Calculated properties

We ran rev-vdW-DF2 on In in place of one Al atom 2.1 Å below the Al/Ru-terminated RuAl(110) surface and found that its In height above the topmost atoms of the clean surface is -2.06 Å, its In off-centering distance is 0.06 Å, its distance between In and the closest Ru atom is 2.65 Å, its distance between In and the closest Al atom is 2.98 Å, its In Bader charge is 0.46 e and its maximum host-atom displacement is 0.15 Å.